DFT results

When ordered AuAl₁.₂₅Ga₀.₇₅ (P-42m, no. 111) is calculated with PBE, the formation energy is -0.4 eV per atom.
When RbLuTi2O6 (Amm2) is calculated with PBE, the formation energy is -2.9 eV per atom.
We ran PBE+D3(BJ) on AlBAs₂ (P-6m2, no. 187) and found that its formation energy is 0.3 eV per atom.
We ran PBEsol on LiAlBiNbO₆ (Pm, no. 6) and found that its formation energy is -2.4 eV per atom.
We ran PBEsol on tin hafnium germanide (SnHfGe₂) (P-4m2, no. 115) and found that its formation energy is 0.3 eV per atom.
We ran PBE on Pr₁₁Cr₄In₉ intermetallic (Cmmm, no. 65) and found that its formation energy is -0.2 eV per atom.
When MoFeCdAl₉ intermetallic (P-6m2, no. 187) is calculated with PET-OMat-S (machine-learned potential), the formation energy is -0.1 eV per atom.
We ran r2SCAN on nickel silicide (NiSi₂) (I4/mmm, no. 139) and found that its formation energy is 0.1 eV per atom. When NiSi2 (Fm-3m) is measured, the formation enthalpy is -92.9 kJ/mol (298 K).
We ran PBE on Cs3LuCl3Br3 (R3m) and found that its formation energy is -2.1 eV per atom.
We ran MACE-MPA-0 (machine-learned potential) on palladium nickel germanide (PdNi₃Ge₄) (P2₁/m, no. 11) and found that its formation energy is -0.3 eV per atom.
When Ge4SSeTe2 (Pm) is calculated with rVV10, the formation energy is -0.2 eV per atom.
We ran MS2 on K₂TlIn intermetallic (F-43m, no. 216) (remark: doubtful: it includes the strain energy of another functional's geometry) and found that its formation energy is -0.1 eV per atom.
We ran PET-OMat-S (machine-learned potential) on ordered Ga₀.₅Al₀.₅Sb (P3m1, no. 156) and found that its formation energy is -0.1 eV per atom.
We ran revPBE on ordered MoS₁.₅Te₀.₅ (P3m1, no. 156) (remark: doubtful: it includes the strain energy of another functional's geometry) and found that its formation energy is -0.6 eV per atom.
We ran r2SCAN on gold indium oxide (AuInO₃) (C2/c, no. 15) (remark: doubtful: it includes the strain energy of another functional's geometry) and found that its formation energy is -0.9 eV per atom.
We ran SevenNet-l3i5 (machine-learned potential) on ordered Hf₁.₅Zr₀.₅N (Cc, no. 9) and found that its formation energy is -1.3 eV per atom.